formula; space group; system; theory; mean atomic volume [Å^3/atom]
Mo1 N3 Ti2; P-3m1; at a pressure of 1.5 GPa; DFT (PBEsol); 9
KTiOTe; Pmm2; -2% biaxial strain in the (010) plane; DFT (PBE); 27
Ga2 Ni1 Ru1; P4/mmm; -; PET-OMat-S (machine-learned potential); 13
Gd1 Re6 Sn6; P6/mmm; -; PBE+U; 19